First-principles data

[r2SCAN meta-GGA] Mg2NiGa6 [No. 12]: nearest neighbours (Ni–Ga) = 2.47 Å, nearest neighbours (Mg–Ga) = 2.92 Å
[r2SCAN with spin–orbit coupling] WMoSeS3 [No. 156]: valence spin splitting = 0.00 meV, conduction spin splitting = 3 meV